DFT results

At the DFT-r2SCAN level, sigma-9 (221)[1$\bar{1}$0] symmetric tilt grain boundary in bcc Mo containing Mg (one solute atom per 0.89 nm²) (remark: not checked against measurements) shows a free-surface segregation energy, ΔE$_{seg}$^FS, relative to substitutional solute in bulk Mo, with the solute where cleavage leaves it (negative = segregation favored) of -1.44 eV.